PET-OMat-S (machine-learned potential) gives a Ti-for-Hf substitution (Ti_Hf) in trigonal Hf1 Sn1 Zr1 (P31m) (1 in every 9 substituted) a substitutional energy of -0.1 eV.

DFT (r2SCAN) predicts that O substituting for C (site 4 of 5) in W2Mo2CrC5 (Amm2) (1 in 25) has a D(E) averaged from about 0.4 eV below to about 0.4 eV above E_F of 0.182 states/eV per atom.

DFT-PBEsol predicts that a thin film exposing the (001) face of Co1 Rh2 Te4 (thickness ≈ 12 Å, indices referred to the ordered cell) has a work function φ of 4.7 eV.

hybrid DFT (HSE06) predicts that monoclinic Li2 Mn1 O6 Te1(100) surface (C2) (9.5 Å slab) has a theoretical bandgap of 2.9 eV.

AM05 gives a neutral Pd-on-Ag antisite (13-fold site) in Pd2Ag7 (P-62m) (27-atom cell) a D(E) averaged from about 0.4 eV below to about 0.4 eV above E_F of 0.319 states/eV per atom.

DFT-PBEsol predicts that a free-standing 2D crystal of Pd1 Se3 Sn1 (remark: doubtful: the average over energy may be far from the value at the Fermi level itself, and can even change the other way) has a D(E) averaged from about 0.4 eV below to about 0.4 eV above E_F of 0.405 states/eV per atom.

SCAN+rVV10 predicts that a Cl-for-F substitution (Cl_F) in monoclinic Cs1 F1 H1 (C2/m) (1 in every 8 substituted) (remark: doubtful: it includes the strain energy of another functional's geometry) has a substitutional energy of 1.6 eV.

hybrid DFT (HSE06) predicts that monoclinic Ba2 C1 I2 N2(010) surface (C2/m) (7.1 Å slab) has a conduction band minimum below the vacuum level of 1.5 eV.

HISS gives orthorhombic Au2 P1 Rb1 Se4(010) surface (I222) (8.0 Å slab) a valence band maximum below the vacuum level of 6.3 eV.

DFT (r2SCAN) predicts that monoclinic As2 Ga2 In5 Sb5 (Cm) has an a of 7.727 Å, a b-axis length of 4.461 Å and a c-axis lattice parameter of 25.70 Å.

DFT (LDA) gives monoclinic ordered Ca2AsBr0.25Cl0.25I0.5 (P2/m) (remark: doubtful: it includes the strain energy of another functional's geometry) a mixing energy relative to Ca4As2BrI and Ca4As2ClI in the R-3m structure of 1.502 meV atom⁻¹.

r²SCAN+D3(BJ) predicts that a neutral missing Hf atom (v_Hf) (next to 3 S and 3 Se) in trigonal Hf3 S5 Se5 Ta2 (P3m1) (45-atom supercell) has an average displacement of first-nearest-neighbor atoms away from the defect site of 0.381 Å and a largest atomic shift in the host crystal of 0.838 Å.

DFT (r2SCAN) gives Sn substituting for Al in Mg3Pt3Al2 (P63/mcm) (1 in 8) a D(E) averaged from about 0.4 eV below to about 0.4 eV above E_F of 0.316 states/eV per atom.

WC predicts that a neutral Ag vacancy (next to 5 Ag and 7 Cu) in Ag3Cu4 (P1) (35-atom cell) has a D(E) averaged from about 0.4 eV below to about 0.4 eV above E_F of 0.291 states/eV per atom.

DFT (r2SCAN) gives Ge substituting for Sn in SrAuZn2Sn (I4mm) (20% Ge) an a of 4.452 Å, a c-axis lattice parameter of 11.21 Å, a doped-site bond distance d_avg, averaged over the 5 nearest neighbours of 2.563 Å and a volume change per atom of -1.914 %.

MACE-MPA-0 (machine-learned potential) gives monoclinic As2 Ca1 Eu1 Ge1 (Cm) a V/N of 25 Å3/atom.

DFT (LDA) predicts that a neutral missing O atom (v_O) (6-fold site) in orthorhombic Cs2 O3 Zr1 (Cmcm) (36-atom supercell, referenced to the pure elements) (remark: doubtful: it includes the strain energy of another functional's geometry) has a formation energy of 6.9 eV.

SCAN predicts that SrAl2S4 (I422) has an electron band mass of 0.58 mₑ.

DFT-PBEsol gives a neutral missing Al atom (v_Al) (site 1 of 2) in orthorhombic ordered Sc0.25Al0.75N (Amm2) (64-atom supercell) a M_tot per cell of 3 Bohr magnetons and a largest atomic spin magnetic moment of 0.559 Bohr magnetons.

Experiment gives bulk Al1 Au1 (phase not stated) a band gap of 0 eV (metallic, no gap). DFT-PBEsol predicts that orthorhombic Al1 Au1(100) surface (Pnma) (15.5 Å slab) has a theoretical bandgap of 0.0 eV.

DFT (r2SCAN) gives monoclinic Ge4 Mo1 Ru1(010) surface (P21/m) (5.2 Å slab) a work function φ of 4.6 eV.

hybrid DFT (HSE06) gives tetragonal Au1 Pd2 Y2(100) surface (P4/mbm) (3.7 Å slab) (remark: doubtful) a D(E) averaged from about 0.2 eV below to about 0.2 eV above E_F of 0.678 states/eV per atom.

hybrid DFT (HSE06) predicts that rhombohedral Cu1 S8 Sc4 Y1 (R3m) has a theoretical largest energy gap near the Fermi level of 2.137 eV and a theoretical occupied-unoccupied gap of 2.137 eV.

PET-OMAD-S (machine-learned potential) predicts that rhombohedral ordered BaSi0.25Ge1.75 (R3) has a bulk modulus B of 46 GPa.

PET-OMAD-S (machine-learned potential) predicts that InAlPSb (Cm) has an aggregate shear-wave velocity V_S of 2.315 km/s and a Debye temperature from elastic constants of 257.6 K.

PET-MAD-S 1.6 (machine-learned potential) gives rhombohedral Ru1 Ti4(10-10) surface (R-3m) (6.4 Å slab) a surface energy γ of 2.5 J m-2.

DFT-PBEsol predicts that a neutral missing Ta atom (v_Ta) (site 2 of 7) in orthorhombic ordered Ta0.8125Nb0.1875 (Amm2) (32-atom supercell) (remark: doubtful) has a D(E) averaged from about 0.4 eV below to about 0.4 eV above E_F of 1.218 states/eV per atom.

hybrid DFT (HSE06) gives monoclinic Fe1 Na2 O4 Tl1 (P2/m) an a of 5.561 Å, a b-axis length of 3.192 Å and a c-axis lattice parameter of 5.734 Å.

Hartree-Fock predicts that a Ge-for-As substitution (Ge_As) (site 4 of 7) in trigonal ordered In0.75Al0.25As0.875Sb0.125 (P3m1) (dopant: Ge, 14.3%) (remark: doubtful) has a M_tot per cell of 0.250 Bohr magnetons and a largest atomic spin magnetic moment of 0.132 Bohr magnetons.

SCAN predicts that orthorhombic Bi1 Ga1 O4(100) surface (Cmmm) (9.9 Å slab) has a work function φ of 7.3 eV.

PET-MAD-S 1.6 (machine-learned potential) predicts that monoclinic Al2 Cu3 Y2 (C2/m) has a G_Hill of 36.17 GPa, an E_VRH of 93.95 GPa, a largest normal-mode wavenumber at the simulation cell's Brillouin-zone center of 304.2 cm⁻¹, a Hill-averaged Poisson ratio of 0.299, a polycrystalline longitudinal sound velocity of 4.785 km/s and an aggregate shear-wave velocity V_S of 2.563 km/s.

DFT-PBEsol gives tetragonal Mo1 Pt4 (I4/m) a D(E) averaged from about 0.2 eV below to about 0.2 eV above E_F of 0.903 states/eV per atom, a G_Hill of 127.4 GPa, an E_VRH of 334.7 GPa, a stiffness matrix element C11 of 447.4 GPa, a stiffness matrix element C12 of 210.6 GPa and a stiffness matrix element C13 of 234.1 GPa.